At the OFR2 level, CaSnBr4 (C2/m) (remark: doubtful: it includes the strain energy of another functional's geometry) shows a ΔE_f of -1.62 eV/atom.
At the HSE06+D3(BJ) level, I4MgNb (R-3m) shows a ΔE_f of -0.98 eV/atom.
At the GGA-PBEsol level, GaNbO6Sr2 (Fm-3m) shows a ΔE_f of -2.79 eV/atom.
According to GGA-PBEsol, AgCsH2I4 (I422) has a ΔE_f of -0.44 eV/atom.
According to DFT-LDA, Mg2Cd3S5 (Imm2) (remark: doubtful: it includes the strain energy of another functional's geometry) has a ΔE_f of -1.00 eV/atom.
At the r²SCAN level, AlMnS2ScSe2 (P1) shows a ΔE_f of -1.35 eV/atom.
At the MS-B86bl level, ordered Sn0.9Si0.1 (R3m) (remark: doubtful: it includes the strain energy of another functional's geometry) shows a ΔE_f of 0.07 eV/atom.
At the GGA-PBEsol level, C2GePb2Si (P3m1) shows a ΔE_f of 0.79 eV/atom.
At the PET-OMat-S (machine-learned potential) level, MgMn2Y4Zn5 (I4mm) shows a ΔE_f of -0.14 eV/atom.
At the rVV10 level, Se2Te4W3 (P3m1) shows a ΔE_f of -0.10 eV/atom.
According to DFT-LDA, ordered In0.5Ga0.5Se (Pmn2_1) has a ΔE_f of -0.46 eV/atom.
At the r²SCAN+D4 level, AgCdKSe2 (P2/c) (remark: doubtful: it includes the strain energy of another functional's geometry) shows a ΔE_f of -0.76 eV/atom.
At the PET-MAD-S 1.6 (machine-learned potential) level, AlAsGa2InSb3 (Pm) shows a ΔE_f of -0.26 eV/atom.
According to rVV10, ordered Si0.5Ge0.5Cl2 (Pmn2_1) has a ΔE_f of -0.99 eV/atom.
According to HSE, Ni3P4PdRu4 (P-43m) has a ΔE_f of -0.63 eV/atom.
According to r²SCAN, Ti3Ta3Si4 (Amm2) has a ΔE_f of -0.77 eV/atom.